| Compound | Symmetry | Functional | Result |
|---|---|---|---|
| cubic InAl$_{3}$Sb$_{4}$ | P-43m | r²SCAN | phonon-induced slope of E$_{g}$(T) at 300 K without thermal expansion -0.35 meV/K; electron-phonon zero-point renormalization of the band gap (fixed lattice) -41 meV; phonon-induced band gap shift at 300 K (fixed lattice, including zero-point motion) -120 meV |
| tetragonal Cd$_{2}$TeSe | I-42d | r²SCAN | bandgap temperature coefficient dE_g/dT at 300 K -0.32 meV/K; zero-point renormalisation (ZPR) of E$_{g}$ -50 meV; band-gap renormalisation ΔE$_{g}$ at T = 300 K -122 meV; ΔE$_{g}$ (0 K → 300 K) -72 meV; average high-frequency dielectric constant ε$_{∞}$ 7.10 |